First-principles data

Q: What does DFT-PBE give for ordered MnSe0.5Te0.5 (space group P2/m, #10) (under uniaxial strain of +1.5% in the [001] direction)?
A: The magnetic moment per atom is 0.00 μB per atom.